tetragonal ScMnZn (P4122); r2SCAN; site magnetic moment (max.) 3.57 μB; magnetic polarization J 0.00 T; Fermi-level spin polarization magnitude 0.0 %; E(lowest non-FM order) − E(FM) -179 meV per magnetic atom